| Compound | Symmetry | Case | experiment | Functional | Remark | Largest local spin magnetic moment μ<sub>spin</sub> [μB] |
|---|---|---|---|---|---|---|
| MgO | - | (001) film, about 8 Å thick, with Ni for the outermost Mg | - | LDA+U | - | 1.774 |
| CdFeBr4 | - | sheet | - | HSE06 | - | 3.662 |
| VNiP | F-43m | (110) surface, 3.8 Å film | - | PBEsol | doubtful | 1.653 |
| SnGeO<sub>4</sub> | P2/c | nitrogen-for-oxygen substitution (N<sub>O</sub>) (next to 1 Ge and 2 Sn), 1 in 16 | - | r2SCAN | doubtful | 0.662 |
| SrCu<sub>3</sub>Sn<sub>4</sub>O<sub>12</sub> | Im-3 | - | - | PBE | - | 0.608 |
| CsVBr3 | P63/mmc | (11-20) surface, 7.5 Å film | - | SCAN | not the ground state | 2.635 |
| zinc-blende AlAs | F-43m | neutral Al-on-As antisite, 54-atom cell | - | PBE | - | 0.725 |
| VNbO<sub>4</sub> | Imm2 | - | - | PBEsol | - | 1.588 |
| DyAlO<sub>3</sub> | R-3c | - | DyAlO3 (orthorhombic perovskite, Pnma): ordered moment 9.2 μB (for Dy) | PBE | - | 4.900 |
| HfTiV<sub>2</sub>O<sub>8</sub> | Cm | - | - | r2SCAN | - | 0.788 |
| Cd2HgTe3 | I-4m2 | Bi substituting for Te (next to 4 Cd), 1 in 15 | - | r2SCANh | - | 0.247 |
| NiO | R-3m | - | ordered moment 2 μB (rhombohedral, for Ni, neutron diffraction) | TPSS | - | 1.409 |
| TbYGa4 | P6/mmm | - | - | PBEsol | - | 5.900 |
| stishovite (SiO<sub>2</sub>) | - | neutral silicon-site vacancy (V<sub>Si</sub>), 24-atom cell | - | r2SCAN | - | 0.504 |
| Zr<sub>3</sub>GeO<sub>8</sub> | I-42m | indium-for-zirconium substitution (In<sub>Zr</sub>) (8-fold site), 1 in 6 | - | r2SCAN | - | 0.060 |
| MgNiO<sub>2</sub> | R-3m | - | - | r2SCAN | - | 1.648 |
| CoGa2O4 | I41/amd | - | - | r2SCAN | - | 2.653 |
| MnHfO<sub>3</sub> | R3c | - | - | PBE | - | 4.370 |
| HfZr2VN4 | Cmmm | - | - | HSE06 | - | 1.870 |
| M'-type YTaO<sub>4</sub> | - | neutral antisite tantalum on the yttrium sublattice (Ta<sub>Y</sub>), 24-atom cell | - | PBE | - | 0.903 |
| hexagonal-diamond Ge | P6<sub>3</sub>/mmc | neutral germanium self-interstitial (Ge<sub>i</sub>), 48-atom cell | - | vdW-DF-cx | - | 0.000 |
| Li<sub>2</sub>NbBiO<sub>6</sub> | R3 | zirconium-for-bismuth substitution (Zr<sub>Bi</sub>), 1 in 4 | - | PBE+U | - | 0.146 |
| BiSbSeTe2 | - | P substituting for Te (site 2 of 4) in a sheet, 1 in 8 | - | PBE | - | 0.085 |
| NaLiTa2O6 | R3 | Ti substituting for Ta (site 2 of 2), 1 in 8 | - | r2SCAN | - | 0.138 |
| MnZnOS | P3m1 | (11-20) surface, 7.3 Å film | - | PBE | - | 4.283 |
| Hg6Se5Te | P3m1 | neutral Hg vacancy (site 5 of 6), 36-atom cell | - | PBE+D3(BJ) | - | 0.000 |
| rhombohedral BiFeO<sub>3</sub> | R3c | - | ordered moment 3.8 μB (for Fe, approximate) | optB88-vdW | - | 3.619 |
| hexagonal Gd<sub>2</sub>O<sub>3</sub> | P-3m1 | - | - | r2SCAN | - | 6.829 |
| CdCoBr4 | - | sheet | - | PBE | - | 2.468 |
| GeTi<sub>2</sub>VO<sub>8</sub> | Cmm2 | - | - | PBEsol | - | 0.857 |
| LiGdSe<sub>2</sub> (11-20) surface | R-3m | 4.1 Å film | - | PBEsol | - | 6.893 |
| AuBe5-type ZrNi<sub>5</sub> | F-43m | gold-for-nickel substitution (Au<sub>Ni</sub>) (16-fold site), 1 in 20 | - | PBEsol | - | 0.104 |